First-principles data

At the HSE06 ΔSCF on r2SCAN+rVV10 geometries level, a surface Ga atom (bonded to 3 O, and to C of the adsorbate; 2.4 Å below the adsorbate-free surface's top heavy atom) beside reacted GaEt3 (split into C4H10Ga (on O) and C2H5 (on Ga)) on bare amorphous InGaZnO4 substrate (surface concentration Γ = 0.86 nm⁻²) (remark: its lab check passed, but had no case like this; one small patch, and a learned potential made the glass; its calibration, in a metal, may not carry over; other products may be lower) shows a BE(Ga 2p3/2) relative to E_vac of the surface prior to adsorption (single-line experimental calibration) of 1122.83 eV.
According to r2SCAN+rVV10, the reaction O-H* + VO(OiPr)3 → O-VO(OiPr)2* + iPrOH (first ligand exchange) on α-cristobalite SiO2(101) with single silanols (one OH per surface Si) at 4.9 per nm² (1.63 nm² simulation cell) (remark: not checked against measurements) has a pre-reaction adsorption energy, negative when bound of -1.38 eV, an energy change on going from the separated reactants to the separated products of -0.61 eV, a reaction energy ΔE, separated reactants → separated products, at the most favorable site found of -0.66 eV, a reaction energy from separated reactants to adsorbed products, before desorption of -0.75 eV and a desorption energy E_des (gaseous product) of 0.14 eV.
According to optB88-vdW//rev-vdW-DF2, the reaction RuO(Cp)* → RuO* + (Cp)* on Ru(10-15) (remark: this method puts whole depositions too far uphill) has a ΔE of reaction with adsorbates at infinite separation of -0.38 eV.
According to HSE06 ΔSCF on r2SCAN+rVV10 geometries, a C atom (in CH3; bonded to 3 H, and to O of the surface) of reacted CH2 (turned into CH3 (with H from the slab, on O)) on hydroxylated monoclinic HfO2(-111) surface (2.3 terminal OH/nm², 2.3 bridging OH/nm²) (surface concentration Γ = 0.76 nm⁻²) (remark: its lab check passed, but had no case like this; other products may be lower) has a BE(C 1s) relative to E_vac of the surface prior to adsorption (single-line experimental calibration) of 290.99 eV.
According to r2SCAN on HSE06 geometries, substitutional Co on the In site (CoIn) in cubic In2O3 (charge +1, spin 1/2, on the In site with 6 O at a mean 2.18 Å, about S6 symmetry, nucleus: Co with 6 O at 1.94 Å, part of the defect and with the most spin) (remark: transition-metal guests' couplings missed their lab check; the orbital term is left out, and may be large; in a test radical the isotropic part was over 25% off the all-electron value) has a ⁵⁹Co isotropic hyperfine parameter a of -85.6 MHz and an axial part (A_∥ − A_iso)/2 of the ⁵⁹Co hyperfine coupling of 91.9 MHz.
At the r2SCAN-D4//ωB97X-D3(BJ) level, the gas-phase dissociative ionization e⁻ + SnCl3(NEtMe) → SnCl2(NEtMe) + Cl⁺ + 2 e⁻ (remark: not checked against measurements) shows a thermodynamic energy threshold E_thr at 0 K of 16.14 eV.
At the RPBE ΔSCF on r2SCAN+rVV10 geometries level, a C atom (bonded to 2 H, C and Ru, and to Mo of the surface) of intact adsorbed RuCpEt(CO)2 on Mo(110) (clean surface) (surface concentration Γ = 0.89 nm⁻²) (remark: its lab check passed, but had no case like this) shows an E_B(C 1s) (E_F = 0, calibrated to one experimental line) of 284.07 eV.
At the LAK on r2SCAN geometries level, an In atom (bonded to 6 O at 2.14 to 2.43 Å) in amorphous In-Zn-O with In:Zn = 5:1 (quenched, defect-free, sample ID 1) (remark: such values missed their lab check, which had only other elements; a learned potential made the glass) shows a ¹¹⁵In C_Q of -193 MHz.
According to rev-vdW-DF2, the reaction Al(CH3)2ClF* → Al(CH3)ClF* + CH3* on Al/Rh-terminated RhAl(110) (remark: an earlier saddle may be higher) has an Al-C separation at the saddle point for the dissociating bond of 2.94 Å, a transition-state imaginary-mode wavenumber with immobile slab atoms, sign dropped of 110 1/cm, a net Bader charge on the adsorbate in the activated complex of -0.62 e and a change in forward activation energy on including zero-point energy of 0.03 eV.
At the DD-r2SCAN level, substitutional Zn on the Si site (ZnSi) in 3C-CSi (lowest-energy configuration for each charge state) (remark: not checked against measurements) shows a relaxation volume in charge state 0 of 5.1 Å³, a slope of the defect formation energy versus biaxial strain in the (001) plane (tensile positive) for charge state 0 of -101 meV/%, a rate of change of the formation energy with uniaxial-stress tensile strain along [110], q = 0, lowest value over orientations of -65 meV/% and a dE_f/dε for uniaxial stress ∥ [110] (ε > 0 in tension, q = 0, max. over orientations) of -43 meV/%.